Calculated properties

- YTaAl(100) surface [#129], 4.1-Å-thick slab: HSE12 work function φ 3.33 eV